Computed values

| compound | system | method | remark | work function with the adsorbate [eV] |
|---|---|---|---|---|
| clean, distorted cubic TaN(100) surface | intact adsorbed NH3, surface concentration Γ = 0.65 nm⁻² | r2SCAN on r2SCAN+rVV10 geometries | the thin slab distorts; the surface is metastable, as it has a lower form | 2.84 |
| bare Co(0001) | adsorbed product of the step SiH3(NiPr2) → SiH3* + NiPr2*, coverage 1.19 per nm² | r2SCAN on r2SCAN+rVV10 geometries | the product may have lower forms | 3.82 |
| pristine Mo(110) | reacted SiMe3F (split into C2H6FSi (on Mo) and CH3 (on Mo)), surface concentration Γ = 0.89 nm⁻² | r2SCAN on r2SCAN+rVV10 geometries | other products may be lower | 3.92 |
| pristine Ni(111) | reacted MoO2Cl2 (split into ClMoO2 (on Ni) and Cl (on Ni)), surface concentration Γ = 1.20 nm⁻² | r2SCAN on r2SCAN+rVV10 geometries | other products may be lower | 5.19 |
| pristine Cu(111) | adsorbed product of the step Cu(acac)2 → Cu(acac)* + acac*, surface concentration Γ = 1.14 nm⁻² | r2SCAN on r2SCAN+rVV10 geometries | the product may have lower forms | 3.62 |